r²SCAN predicts that migration of the C interstitial in nickel monoaluminide (Pm-3m, #221) (at the top of the highest barrier on the 3D diffusion pathway, 2 Ni and 2 Al neighboring C) has a ħω of C (softer of two modes perpendicular to the path, fixed host) of 84 meV and a ħω of C (stiffer of two modes perpendicular to the path, fixed host) of 88 meV.
r²SCAN predicts that C trapped at a vacancy of Co in cobalt aluminide (Pm-3m, #221) (carbon with 1 Co and 4 Al in its coordination shell) (remark: run without spin, though r2SCAN would give the crystal moments) has a lowest of the three local vibrational mode energies of C (host atoms fixed) of 41 meV, a C LVM energy (middle of 3 modes, fixed host) of 67 meV and an energy of the highest of the three local vibrational modes of C in a frozen host lattice of 67 meV.
r²SCAN predicts that migration of the C interstitial in titanium aluminide (P4/mmm, #123) (at the top of the highest barrier on the 3D diffusion pathway, 3 Al and 3 Ti neighboring C) (remark: run without spin, though r2SCAN would give the crystal moments) has a ħω of C (softer of two modes perpendicular to the path, fixed host) of 39 meV and a ħω of C (stiffer of two modes perpendicular to the path, fixed host) of 108 meV.
r²SCAN gives an interstitial C atom in copper dialuminide (I4/mcm, #140) (most favorable position, C 4-fold coordinated by Al) a lowest of the three local vibrational mode energies of C (host atoms fixed) of 61 meV, a C LVM energy (middle of 3 modes, fixed host) of 61 meV and an energy of the highest of the three local vibrational modes of C in a frozen host lattice of 87 meV.